[r²SCAN-D4/SMD//B3LYP-D4] the aqueous cleavage of the Si-Si bond of Si(SiH3)F2-SiH3 (a cluster model of silicon) by H3PO4, 3 further explicit waters, etchant at 1 mol/L, associative path (remark: this method missed its lab check): G(reactant complex) − G(separated reactants) at 25 °C = 21.2 kJ/mol, G(adduct intermediate) − G(separated reactants) at 25 °C = 27.8 kJ/mol, G_rel of TS2 (Si–Si scission + 2 H transfers, 25 °C, zero at isolated reactants) = 84.1 kJ/mol, Gibbs free energy of the product complex relative to the separated reactants at 25 °C = -87.5 kJ/mol
[PBE0-D3(BJ)//ωB97X-D3(BJ)] the gas-phase dissociative ionization e⁻ + CF3CF=CH2 → CF3 + CH2=CF⁺ + 2 e⁻, parent molecule: 2,3,3,3-tetrafluoropropene: thermochemical reaction threshold ΔE(0 K) = 13.22 eV
[DFT (r2SCAN)] an interstitial O2 molecule in amorphous In-Ga-Zn oxide (In:Ga:Zn = 4:1:1), mean over sites beside voids (remark: a learned potential made the glass; not checked against measurements, and a related check on crystals missed): correlation energy U = 0.16 eV
[ωB97X-D3(BJ)] gaseous SnHMe2, name: hydridodimethyltin: Sn(center)–H(ligand) distance = 1.725 angstrom, Sn(center)–C(ligand) distance = 2.151 angstrom, bond angle ∠(C–Sn–C) = 108 degrees, bond angle ∠(C–Sn–H) = 108 degrees
[LAK on r²SCAN geometries] amorphous indium-zinc oxide (1:3 In:Zn), O atom (bonded to 1 In and 3 Zn; 2.63 Å from the defect) at an O vacancy holding two H (charge 0; as two H on metals; the missing O was bonded to 3 In and 1 Zn; nearest metals In at 2.1 Å, Zn at 2.1 Å, In at 2.2 Å, In at 2.6 Å and Zn at 2.9 Å) (remark: such values missed their lab check; a learned potential made the glass): ¹⁷O quadrupole coupling C_Q (eQV_zz/h) = 2.48 MHz
[hybrid DFT (HSE06)] monoclinic InGaZnO4 [P2/m, monoclinic], silver incorporated on the gallium sublattice (AgGa), Ga and Zn ordered in rows, charge +1, spin 1/2, about Cs symmetry, nucleus: In with 6 O at 2.13 to 2.23 Å, 4.86 Å from the atom with the most spin, mean of 2 alike (remark: the sign means little, as η is near 1): CQ(¹¹⁵In) = 158 MHz, asymmetry parameter of the electric-field-gradient (EFG) tensor = 0.95
[hybrid DFT (HSE06)] amorphous In-Ga-Zn oxide (In:Ga:Zn = 1:2:1), O vacancy (charge +1; the missing O was bonded to 1 In, 2 Ga and 1 Zn; nearest metals Ga at 1.8 Å, Zn at 2.3 Å, Ga at 2.4 Å, In at 2.5 Å and Ga at 3.6 Å) (remark: not checked against measurements; a learned potential made the glass): E(q) − [E(q+1) + E(q−1)]/2 (positive means charge state q is never stable) = 0.51 eV
[transition-state theory on r²SCAN+rVV10] Mo(110) (clean surface), MoOCl4 adsorbed on a full inhibitor layer of bis(dimethylamino)dimethylsilane (bound by SiMe2(NMe2)2 → SiC6H17N2* + ½ H2; 2.0 per nm²), 1.54 nm² cell, gas at 10 Pa (remark: not checked against measurements; the adsorbed precursor is ionized, so this holds only at about one per cell; with estimated vibrations): log10 θeq of the intact molecule at 400 °C, neglecting reactions = 0.0
[rev-vdW-DF2] O2 on Ir(111) with 1.9 preadsorbed MeCp ligands per nm², 1.61 nm² cell: q_ads (Bader) = -0.80 e, adsorption-induced work function change = 0.15 eV, highest harmonic vibrational frequency of the adsorbate = 650 cm-1
[a mean-field microkinetic model on optB88-vdW//rev-vdW-DF2 (worse than guessing on published processes)] thermally driven ALD of WSi2 on Si-terminated tetragonal-phase WSi2(112) with W((CH3)3CN)2(N(CH3)2)2 in the first half-cycle and SiH4 in the second, doses: 10 Pa for 2 s then 100 Pa for 10 s, with 5 s purges (remark: this model missed its lab check; growth from the precursor alone may be false; the model has no sink for the precursor's carbon, so any that stays limits growth; saturation is unsure, as dense layers rebuild the surface; no growth of WSi2, with solid Si3N4 favoured; that may be false, as this functional puts deposition too far uphill): net areal density of Si atoms added per cycle at 100 °C = 0.00 atoms/nm², net areal density of W atoms added per cycle at 100 °C = 0.00 atoms/nm², net areal density of Si atoms added per cycle at 200 °C = 0.00 atoms/nm², net areal density of W atoms added per cycle at 200 °C = 0.00 atoms/nm², net areal density of Si atoms added per cycle at 400 °C = 0.00 atoms/nm², net areal density of W atoms added per cycle at 400 °C = 0.00 atoms/nm²
[transition-state theory on r²SCAN-D4//PBE0-D3(BJ)] the gas-phase reaction In(OiPr)3 + H2S → In(OiPr)2(SH) + iPrOH (remark: not checked against measurements; the saddle lies below the separated products; the reactants first form a complex; the barrier from the reactants' complex may be much higher; at the collision or kT/h limit): lg(k′/s⁻¹) at 200 °C and 100 Pa coreactant partial pressure, pseudo-first-order = 6.8
[RPBE//r²SCAN+rVV10] Cl-terminated m-HfO2(-111) (9.2 Cl nm⁻²), reaction Hf(dmae)2* + 2 Cl* → Hf vacancy + HfCl2(dmae)2(g) (dmae = 2-dimethylaminoethoxide) at a top Hf atom (originally bonded to 4 O and 3 Cl), 1.31 nm² cell (remark: not checked against measurements; includes the strain of a crowded layer; may include a rearrangement of the surface): desorption energy of the etching product = -0.30 eV